Cr3CaRb3CsBr6Cl6 [P1] by HSE06 hybrid DFT → calculated Eg (direct) 2.94 eV
Fe2ZnS4 [Pc] by HSE06 hybrid DFT → enthalpy of formation -0.7 eV atom⁻¹
Fe2Mn2Cd3Li5Rb7Se14 [F222] by r2SCAN+rVV10 → site magnetic moment (max.) 4.18 Bohr magnetons, saturation magnetic polarisation Js 0.00 T, min(E_non-FM) − EFM -230 meV per magnetic atom
SnTaO4 [C2/c] by r2SCAN+rVV10 → cell volume per atom 13 Å³/atom